Compound	Symmetry	Method	Remark	Result
WCu	Pmma	DFT (PBEsol)	-	volume per atom 14 Å³/atom
Nb6Ti7	R-3m	DFT (PBEsol)	-	volume per atom 17 Å³/atom
VCoGe	F-43m	r2SCAN meta-GGA	-	E_form -0.4 eV atom⁻¹
CoNiB2	Amm2	PET-OMat-S (machine-learned potential)	-	G_VRH 119.9 GPa; aggregate Young's modulus Y (VRH) 314.2 GPa; Poisson's ratio (Voigt–Reuss–Hill average) 0.310; polycrystalline longitudinal sound velocity 7.718 km s⁻¹; transverse sound velocity vt of the polycrystalline aggregate 4.052 km s⁻¹; θD^el 677.0 K
C13H10N4O5	C2	rVV10	doubtful	hole effective mass mh* harmonically averaged over directions 3.401 mₑ
TaAs2	C2/m	SOGGA	-	volume per atom 17 Å³/atom
Ta8Re	I4/mmm	HSE12s	-	volume per atom 18 Å³/atom
Nb2Pd3Pt3	Pmmm	AM05	doubtful: it includes the strain energy of another functional's geometry	E_form -0.6 eV atom⁻¹